Calculated properties

According to r²SCAN, Cd2Cr3IrS8 in R-3m has a bulk modulus B of 95 GPa.
At the r²SCAN+U level, Ni2PbO3 in P4/nmm shows a magnetization M of 0.0 Bohr magnetons per atom.
At the HSE level, AgInSi2O6 in C2/c shows a magnetization M of 0.0 Bohr magnetons per atom.
At the r²SCAN level, ScLu4Gd3H8O8 in P-4 (remark: the magnetic order is undecided) shows a magnetization M of 0.3 Bohr magnetons per atom.